Simulation summary

[r2SCAN meta-GGA] ScHf2N3 (P-3m1, trigonal): D(EF) = 0.24 per eV per atom
[r2SCAN meta-GGA] Ca8IrIn2 (C2/m, monoclinic): D(EF) = 0.86 per eV per atom
[r2SCAN meta-GGA] La2Rh4Bi3Sb (P-4m2, tetragonal): D(EF) = 0.56 per eV per atom
[r2SCAN meta-GGA] Y3VPt12 (P4/mmm, tetragonal): D(EF) = 0.69 per eV per atom
[r2SCAN meta-GGA] Ca2CuZn4Ga3 (P-4m2, tetragonal): D(EF) = 0.42 per eV per atom
[r2SCAN meta-GGA] LaYInGa (P4mm, tetragonal): D(EF) = 0.59 per eV per atom
[r2SCAN meta-GGA] Ti4NiRu (P4/mmm, tetragonal): D(EF) = 0.77 per eV per atom
[r2SCAN meta-GGA] HfGeSe (P4/nmm, tetragonal): D(EF) = 0.11 per eV per atom
[r2SCAN meta-GGA] Sc3Co2Ru (P4/mmm, tetragonal): D(EF) = 0.42 per eV per atom
[r2SCAN meta-GGA] La12Co5Ga (C2/m, monoclinic): D(EF) = 0.72 per eV per atom
[r2SCAN+rVV10] La6As3P2S (C2/m): D(EF) = 0.20 per eV per atom
[r2SCAN meta-GGA] TiNbZn (Fmm2, orthorhombic): D(EF) = 0.57 per eV per atom
[r2SCAN meta-GGA] Rh2GeSi (P21/m): D(EF) = 0.41 per eV per atom
[r2SCAN meta-GGA] MnPd6Au2 (P-1, triclinic): D(EF) = 0.63 per eV per atom
[r2SCAN meta-GGA] LiSrGa (I4/mmm, tetragonal): D(EF) = 0.32 per eV per atom
[r2SCAN meta-GGA] Ba3MgAu3 (C2/m, monoclinic): D(EF) = 0.66 per eV per atom
[r2SCAN meta-GGA] Sc5TiCo6 (Cmmm, orthorhombic): D(EF) = 0.36 per eV per atom
[r2SCAN meta-GGA] Ca8Cu2Zn (Cm, monoclinic): D(EF) = 0.74 per eV per atom
[r2SCAN meta-GGA] LaTiPO (P4/nmm, tetragonal): D(EF) = 0.48 per eV per atom
[r2SCAN meta-GGA] Li2CdSn (Fm-3m, cubic): D(EF) = 0.30 per eV per atom
[r2SCAN meta-GGA] LaRh2Ga (Pmmn, orthorhombic): D(EF) = 0.36 per eV per atom
[r2SCAN meta-GGA] Y2PtZn16 (R3m): D(EF) = 0.32 per eV per atom
[r2SCAN meta-GGA] Nd3Ni6Ga2 (Im-3m, cubic): D(EF) = 0.73 per eV per atom
[r2SCAN meta-GGA] CaPt2Au10 (Fmmm): D(EF) = 0.26 per eV per atom
[r2SCAN meta-GGA] HfTiZn (P4/nmm, tetragonal): D(EF) = 0.88 per eV per atom
[r2SCAN meta-GGA] Pd2CuSi4 (R-3m, rhombohedral): D(EF) = 0.31 per eV per atom
[r2SCAN meta-GGA] CaMg4Zn2 (P4_2/mnm, tetragonal): D(EF) = 0.55 per eV per atom
[r2SCAN meta-GGA] Ni2RhTe4 (P-1, triclinic): D(EF) = 0.45 per eV per atom
[r2SCAN meta-GGA] Y8P4S3 (C2/m): D(EF) = 0.43 per eV per atom
[r2SCAN meta-GGA] La7Co2Ga2 (Cmmm, orthorhombic): D(EF) = 0.84 per eV per atom
[r2SCAN meta-GGA] Ba2PtAg3 (Fmmm): D(EF) = 0.36 per eV per atom
[r2SCAN meta-GGA] Sr2Pd2Al (C2/c): D(EF) = 0.24 per eV per atom